Computed values

Crystal	Symmetry	Functional	Remark	Result
Zr4Mn6InGa	P-3m1, trigonal	DFT (r2SCAN)	-	modulus of rigidity (G) 64 GPa; elastic modulus (E) 154 GPa
Ti3VRu8Ge3Si	Pm-3m, cubic	DFT (r2SCAN)	the magnetic order is undecided	maximum local moment m_max 1.07 μB; saturation magnetisation μ_0M_s 0.06 T; magnitude of the spin polarisation P at the Fermi energy 90 %; energy gain of the FM state over the most stable alternative spin configuration 1 meV per magnetic atom
MnFe5	F-43m, cubic	revTPSS	-	net magnetization 1.01 μB/atom
YSe2F	P4/nbm	r2SCAN+rVV10	-	volume per atom 22.2 Å3/atom